DFT results

monoclinic In2SSe (space group Cm) by PBE+D3(BJ) => cell volume per atom 27.8 Å³/atom